Computed values

rhombohedral lithium aluminum lead oxide LiAlPb₂O₆ (space group R3, No. 146) by DFT (r2SCAN) → electron effective mass 0.32 mₑ
monoclinic ordered WSe₁.₂₅Te₀.₇₅ (space group Cm, No. 8), uniaxial strain ε = +1.2% along [010] by r2SCAN+D3(BJ) → theoretical minimum direct energy gap 1.159 eV
monoclinic K₃MgO₁₂Sb₃Zn₂ (space group C2, No. 5) by DFT (PBEsol) → average distance from the Sb site to its 4 nearest neighbors 1.896 Å
rhombohedral La₃Zr₃Pd₈ intermetallic (space group R3, No. 146), cell parameters taken from La₃Y₃Pd₈ by DFT (r2SCAN) → avg. NN distance r_NN 2.740 Å, average distance from the Zr site to its 10 nearest neighbors 3.064 Å
orthorhombic nickel monosilicide (space group Pmmn, No. 59) by LAK → density of electronic states g(E) within roughly 0.4 eV on either side of the Fermi level 0.257 states/eV per atom
NiAl2 (space group C2/m), +0.75% biaxial strain in the (100) plane by EAM (force field) → volume 13.5 Å^3/atom
CoPSe (space group P213), on the lattice of CoPS by PET-OMAD-S (machine-learned potential) → bulk modulus 234 GPa
orthorhombic Ca₂PdGa₃ intermetallic (space group Fmmm, No. 69) by DFT (PBEsol) → volume 20.4 Å^3/atom